We ran r2SCAN on Na4Sc3VSe8 (R-3m) and found that its VB1–VB2 splitting in the spin channel of the VBM is 0.00 eV.
When Y3Ag4Sn2Si2 (Immm) is calculated with r2SCAN, the enthalpy of formation is -0.55 eV atom⁻¹.
When BaSrCmNbO6 (P-1) is calculated with r2SCAN, the abs(ms) on Cm (SOC) is 6.14 μ_B.
When HfNbCoSi2 (C2/m) is calculated with r2SCAN, the net magnetization is 0.00 μB per atom.
We ran r2SCAN on LaPtGa (P-6m2) and found that its bulk resistivity times mean free path along the axis where the product is largest is 14.4 ×10⁻¹⁶ Ω m².
We ran r2SCAN on La12Pd5In (Immm) and found that its cell volume per atom is 31.0 Å³ per atom.
When Hf3AuC (Cmcm) is calculated with r2SCAN, the bandgap calculated with spin–orbit coupling (SOC) is 0.00 eV.
We ran r2SCAN on MoMnAl (I4mm) and found that its net magnetization is 0.00 μB per atom.
When Y3In2Ga2 (C2/m) is calculated with r2SCAN, the spontaneous magnetization is 0.032 T and the DOS spin polarization at EF is -16 %.
When Au2HfGa (I4/mmm) is calculated with r2SCAN, the minimum gold–gallium bond distance d_min is 2.89 Å and the minimum gold–hafnium bond distance d_min is 2.89 Å.
We ran r2SCAN on Hf6InGa (P4/mmm) and found that its volume-normalised absorption cross-section of a small spherical particle in water over 400–700 nm is 15 μm²/μm³ and its volume-normalised absorption cross-section of a small spherical particle in water over 700–1350 nm is 3.9 μm²/μm³.
We ran r2SCAN on La2Pt6Sn (C2/m) and found that its Vzz at the La nucleus is 4.01 ×10²¹ V/m², its La-site field-gradient asymmetry parameter is 0.37, its La quadrupolar coupling constant CQ (absolute value) is 20.0 MHz, its highest zero-field quadrupole resonance frequency of the La nuclei is 4.22 MHz, its Vzz at the Sn nucleus is -11.7 ×10²¹ V/m² and its Sn-site field-gradient asymmetry parameter is 0.13.